1. La2Te3 (space group Pnma, no. 62): r2SCAN+rVV10 average Bader charge of La 1.71 e, average Bader charge of Te -1.14 e